Simulation summary

Rb$_{3}$Lu$_{2}$P$_{3}$ in R-3m | WC | theoretical energy band gap 0.0 eV
InAlAsSb in Pmm2, (100)-plane biaxial strain: +1.5% | SevenNet-0+D3(BJ) (machine-learned potential) | strain energy 3.299 meV/atom | direction-averaged in-plane stress σ$_{ip}$ (positive for tension) 1.216 GPa
Sr2SeSO2 in Cc | GGA-PBEsol | theoretical energy band gap 1.1 eV
Zr$_{3}$Ge$_{3}$N$_{8}$ in R3, (0001)-plane biaxial strain: -1% | r²SCAN | relative change in the (0001) interplanar spacing 0.416 %
Ti$_{2}$Pt$_{2}$GeSi in P-4m2, under biaxial strain of +1.5% in the (001) plane, other dimensions fixed | B3LYP | theoretical energy band gap 2.0 eV
berlinite (AlPO$_{4}$), +3% axial strain in the [11-20] direction | GGA-PBEsol | effective mass of electrons 0.52 m_0
YGa$_{2}$AlN$_{4}$ in Cm | PET-MAD-S 1.6 (machine-learned potential) (remark: without LO-TO splitting) | ω$_{max}$(Γ) 744 cm⁻¹
Cs4V2S5 in Cm, -2.4% biaxial strain in the (010) plane | PET-OMat-S (machine-learned potential) | strain energy 2.923 meV/atom | direction-averaged in-plane stress σ$_{ip}$ (positive for tension) -0.418 GPa
BaNb2Bi2O11 in R-3m, on the lattice of BaNb2V2O11 | GGA-PBE | average nearest-neighbour interatomic distance 1.993 Å | mean bond length between the Bi site and its 4 nearest neighbours 1.965 Å
WVSi$_{2}$ in Pmm2, (010)-plane biaxial strain: +1.2% | GGA-PBE | d$_{max}$ from V to its first coordination shell 2.505 Å | relative change in the (010) interplanar spacing -1.303 %
BaMg3Al2Nb2O12 in I4mm | r²SCAN | effective mass of electrons 0.61 m_0
HfVO$_{4}$ in Pmc2$_{1}$, +1% axial strain in the [001] direction | HSE03 | max. atomic spin moment m$_{s}$ 1.034 μB
Cu2SeSO8 in Amm2 | PET-OMat-S+D3(BJ) (machine-learned potential) | volume 12 Å³/atom
KNbO3 in Pm-3m, -1% biaxial strain in the (001) plane | MACE-MPA-0 (machine-learned potential) | lowest zone-center optical phonon frequency (negative if imaginary) -234.1 cm⁻¹
GeSiO4 in Cmmm | GW (G0W0@PBEsol) | theoretical min. direct gap 5.726 eV
Ga$_{2}$TeSe in P-6m2, -0.8% axial strain in the [11-20] direction | SevenNet-0+D3(BJ) (machine-learned potential) | volume 27 Å³/atom